According to r2SCAN, an O vacancy near the interface of SiO2 on Si-strained Si0.75Ge0.25(001) (at a depth of 4.5 Å in amorphous SiO2 from interface 2, 2-fold coordinated by Si) (remark: one site in one model; one charge is only metastable; the same calculation in HSE06 missed its lab check) has a transition level above valence band of Si0.75Ge0.25 (+1/0) of -2.29 eV.

According to r2SCAN, the H interstitial at the interface of coherently strained Si0.75Ge0.25 on Si(001) (8.3-Å depth in Si0.75Ge0.25 relative to interface 1, 2 Si first neighbours at q = +1 versus 1 at q = -1) (remark: one site in one model; a metastable level in HSE06; the same calculation in HSE06 missed its lab check) has a transition level above valence band of Si0.75Ge0.25 (+1/0) of 0.41 eV and a transition level above valence band of Si0.75Ge0.25 (0/-1) of 0.09 eV.